dangling bond on a Ga atom back-bonded to two As and one O, near the interface between Al<sub>2</sub>O<sub>3</sub> and GaAs(001) terminated by Ga, 0.8 Å into the GaAs from interface 1, the upper cation-terminated (001) face of GaAs against Al2O3, total charge 0, reaction: among the atoms of Ga-H + HF, a step that breaks Ga-H, Al-O, Al-O, O-Al and F-H and forms Ga-O, O-Al, O-Al, Al-F, Al-F, Al-O, Al-O and H-H / RPBE (remark: one path at one site in one model; a more direct path may be much lower; not checked against measurements) / TS energy vs. isolated neutral passivated site + HF(g): 1.46 eV